Simulation summary

Q: What does PBE0-D3(BJ)//ωB97X-D3(BJ) give for the gas-phase dissociative electron attachment e⁻ + TeCl(SMe) → TeCl⁻ + SMe (remark: not checked against measurements)?
A: The thermodynamic energy threshold E<sub>thr</sub> at 0 K is -0.01 eV.

Task: estimate the CCSD(T)//ωB97X-D3(BJ) result for the gas-phase dissociative ionization e⁻ + AlCl2(SH) → AlCl2⁺ + SH + 2 e⁻ (remark: not checked against measurements).
Answer: thermodynamic energy threshold E<sub>thr</sub> at 0 K 11.83 eV

Q: What does B2GP-PLYP-D3(BJ)//ωB97X-D3(BJ) give for the gas-phase dissociative ionization e⁻ + CaF2 → CaF⁺ + F + 2 e⁻ (remark: not checked against measurements)?
A: The thermodynamic energy threshold E<sub>thr</sub> at 0 K is 11.80 eV.

Task: estimate the CCSD(T)//ωB97X-D3(BJ) result for the gas-phase dissociative ionization e⁻ + ScF3 → ScF2 + F⁺ + 2 e⁻ (remark: not checked against measurements).
Answer: thermodynamic energy threshold E<sub>thr</sub> at 0 K 24.25 eV

Q: What does PBE0-D3(BJ)//ωB97X-D3(BJ) give for the gas-phase dissociative ionization e⁻ + toluene → Ph + CH3⁺ + 2 e⁻?
A: The thermodynamic energy threshold E<sub>thr</sub> at 0 K is 14.29 eV.

Task: estimate the CCSD(T)//ωB97X-D3(BJ) result for the gas-phase EI fragmentation pathway WF<sub>6</sub> + e⁻ → WF<sub>5</sub> + F⁺ + 2e⁻ (remark: not checked against measurements; some of this molecule's thresholds have a large triples correction).
Answer: thermodynamic energy threshold E<sub>thr</sub> at 0 K 22.34 eV

Task: estimate the PBE0-D3(BJ)//ωB97X-D3(BJ) result for the gas-phase dissociative ionization e⁻ + ZnCl2(PH3) → ZnCl(PH3) + Cl⁺ + 2 e⁻ (remark: not checked against measurements).
Answer: thermodynamic energy threshold E<sub>thr</sub> at 0 K 17.45 eV

Task: estimate the PBE0-D3(BJ)//ωB97X-D3(BJ) result for the gas-phase EI fragmentation pathway ReI<sub>4</sub> + e⁻ → ReI<sub>3</sub> + I⁺ + 2e⁻ (remark: not checked against measurements; includes a large, rough spin-orbit shift).
Answer: thermodynamic energy threshold E<sub>thr</sub> at 0 K 12.61 eV

Q: What does ωB97M-V//ωB97X-D3(BJ) give for the gas-phase ion-pair formation e⁻ + Mo(iPrCp)H → Mo(iPrCp)⁺ (rearranged) + H⁻ + e⁻ (remark: not checked against measurements; a ground state's spin is unsure)?
A: The thermodynamic energy threshold E<sub>thr</sub> at 0 K is 7.87 eV.

Q: What does CCSD(T)//ωB97X-D3(BJ) give for the gas-phase DEA pathway of IrF(CO)<sub>2</sub> with IrF(CO)⁻ as the ionic fragment and CO as the neutral fragment (remark: not checked against measurements)?
A: The thermodynamic energy threshold E<sub>thr</sub> at 0 K is -0.64 eV.

Task: estimate the B2GP-PLYP-D3(BJ)//ωB97X-D3(BJ) result for the gas-phase dissociative ionization e⁻ + Ni(CO)2(thf) → Ni(CO)(thf)⁺ + CO + 2 e⁻ (thf: tetrahydrofuran) (remark: not checked against measurements; the double hybrid and the other functionals disagree).
Answer: thermodynamic energy threshold E<sub>thr</sub> at 0 K 9.15 eV

Task: estimate the PBE0-D3(BJ)//ωB97X-D3(BJ) result for the gas-phase dissociative electron attachment e⁻ + Mo(O)H → MoO + H⁻ (remark: not checked against measurements).
Answer: thermodynamic energy threshold E<sub>thr</sub> at 0 K 2.25 eV

Task: estimate the r2SCAN-D4//ωB97X-D3(BJ) result for the gas-phase dissociative electron attachment e⁻ + AuMe(PH3) → Au(PH3) + CH3⁻ (remark: not checked against measurements).
Answer: thermodynamic energy threshold E<sub>thr</sub> at 0 K 3.17 eV

Task: estimate the B2GP-PLYP-D3(BJ)//ωB97X-D3(BJ) result for the gas-phase dissociative ionization e⁻ + SbFBr2 → SbBr2 + F⁺ + 2 e⁻ (remark: not checked against measurements).
Answer: thermodynamic energy threshold E<sub>thr</sub> at 0 K 21.87 eV

Q: What does r2SCAN-D4//ωB97X-D3(BJ) give for the gas-phase dissociative ionization e⁻ + PhOMe → OPh + CH3⁺ + 2 e⁻ (parent molecule: anisole)?
A: The thermodynamic energy threshold E<sub>thr</sub> at 0 K is 12.56 eV.

Task: estimate the ωB97M-V//ωB97X-D3(BJ) result for the reaction Mn(CO)5(g) + e⁻ → Mn(CO)4⁻(g) + CO⁺(g) + e⁻ (remark: not checked against measurements; far from the other functionals).
Answer: thermodynamic energy threshold E<sub>thr</sub> at 0 K 13.97 eV